First-principles data

Formula, Space group, Method, Result
cubic HfMnCo2, "Fm-3m, no. 225", r2SCAN meta-GGA, ε_2^inter(0.5 eV) 29; ε_2^inter(0.75 eV) 13; ε_2^inter(1 eV) 7.3; ε_2^inter(1.25 eV) 8.3; ε_2^inter(1.5 eV) 13; ε_2^inter(2 eV) 21
orthorhombic AgSn5, "Cmmm, no. 65", r2SCAN meta-GGA, ε_2^inter(3 eV) 10; ε_2^inter(5 eV) 2.4
hexagonal Y3NiIn3Si2, "P-62m, no. 189", r2SCAN meta-GGA, ε_2^inter(0.5 eV) 20; ε_2^inter(0.75 eV) 10; ε_2^inter(1 eV) 18; ε_2^inter(1.25 eV) 24; ε_2^inter(1.5 eV) 27; ε_2^inter(2 eV) 19
orthorhombic Pd4CuZn8, "Pmm2, no. 25", r2SCAN meta-GGA, ε_2^inter(0.5 eV) 104; ε_2^inter(0.75 eV) 64; ε_2^inter(1 eV) 29; ε_2^inter(1.25 eV) 20; ε_2^inter(1.5 eV) 21; ε_2^inter(2 eV) 11
tetragonal BaAg2BS4, "I-42m, no. 121", r2SCAN meta-GGA, ε_2^inter(3 eV) 0.61; ε_2^inter(5 eV) 6.8
cubic Zr2TcRu, "Fm-3m, no. 225", r2SCAN meta-GGA, ε_2^inter(3 eV) 30; ε_2^inter(5 eV) 12
hexagonal Zr3Nb2Sn3, "P6_3/mcm, no. 193", r2SCAN meta-GGA, ε_2^inter(3 eV) 15; ε_2^inter(5 eV) 9.6
cubic CrMnFeSi, "F-43m, no. 216", r2SCAN meta-GGA, ε_2^inter(0.5 eV) 30; ε_2^inter(0.75 eV) 19; ε_2^inter(1 eV) 25; ε_2^inter(1.25 eV) 26; ε_2^inter(1.5 eV) 24; ε_2^inter(2 eV) 37
tetragonal SrCu6Sn2, "P4/mmm, no. 123", r2SCAN meta-GGA, ε_2^inter(0.5 eV) 61; ε_2^inter(0.75 eV) 43; ε_2^inter(1 eV) 29; ε_2^inter(1.25 eV) 21; ε_2^inter(1.5 eV) 19; ε_2^inter(2 eV) 16
orthorhombic Ni3RhGe2, "Pmc2_1, no. 26", r2SCAN meta-GGA, ε_2^inter(0.5 eV) 50; ε_2^inter(0.75 eV) 43; ε_2^inter(1 eV) 39; ε_2^inter(1.25 eV) 37; ε_2^inter(1.5 eV) 29; ε_2^inter(2 eV) 22
hexagonal Co, "P6/mmm, no. 191", r2SCAN meta-GGA, ε_2^inter(3 eV) 16; ε_2^inter(5 eV) 3.9
ThP2, Pnma, r2SCAN meta-GGA, ε_2^inter(0.5 eV) 14; ε_2^inter(0.75 eV) 9.1; ε_2^inter(1 eV) 8.7; ε_2^inter(1.25 eV) 11; ε_2^inter(1.5 eV) 12; ε_2^inter(2 eV) 15
tetragonal Sc4Ru5In, "P4/mmm, no. 123", r2SCAN meta-GGA, ε_2^inter(3 eV) 12; ε_2^inter(5 eV) 12
tetragonal CoNi5, "P4/mmm, no. 123", r2SCAN meta-GGA, ε_2^inter(3 eV) 11; ε_2^inter(5 eV) 3.7
trigonal Y2Ga6Al, "P-3m1, no. 164", r2SCAN meta-GGA, ε_2^inter(3 eV) 22; ε_2^inter(5 eV) 6.3
BaCuBi3, Pmn21, r2SCAN+rVV10, ε_2^inter(0.5 eV) 64; ε_2^inter(0.75 eV) 50; ε_2^inter(1 eV) 40; ε_2^inter(1.25 eV) 36; ε_2^inter(1.5 eV) 24; ε_2^inter(2 eV) 17
tetragonal MgZrP, "P4/nmm, no. 129", r2SCAN meta-GGA, ε_2^inter(3 eV) 14; ε_2^inter(5 eV) 13
Ba2NiRhIn6, R-3m, r2SCAN meta-GGA, ε_2^inter(3 eV) 13; ε_2^inter(5 eV) 4.6
tetragonal Fe6Ge2C, "P4/mmm, no. 123", r2SCAN meta-GGA, ε_2^inter(0.5 eV) 42; ε_2^inter(0.75 eV) 37; ε_2^inter(1 eV) 33; ε_2^inter(1.25 eV) 29; ε_2^inter(1.5 eV) 30; ε_2^inter(2 eV) 21
rhombohedral Sc5N4, "R-3m, no. 166", r2SCAN meta-GGA, ε_2^inter(0.5 eV) 33; ε_2^inter(0.75 eV) 24; ε_2^inter(1 eV) 25; ε_2^inter(1.25 eV) 10; ε_2^inter(1.5 eV) 10; ε_2^inter(2 eV) 3.1
PdPtZn, I4mm, r2SCAN meta-GGA, ε_2^inter(3 eV) 9.2; ε_2^inter(5 eV) 5.7
Y4RuSe2, Cmcm, r2SCAN+rVV10, ε_2^inter(3 eV) 8.2; ε_2^inter(5 eV) 7.6
tetragonal Ta5GaSi2, "I4/mcm, no. 140", r2SCAN meta-GGA, ε_2^inter(0.5 eV) 68; ε_2^inter(0.75 eV) 50; ε_2^inter(1 eV) 40; ε_2^inter(1.25 eV) 34; ε_2^inter(1.5 eV) 28; ε_2^inter(2 eV) 21
tetragonal SmAuBi2, "P4/nmm, no. 129", r2SCAN+rVV10, ε_2^inter(3 eV) 13; ε_2^inter(5 eV) 6.3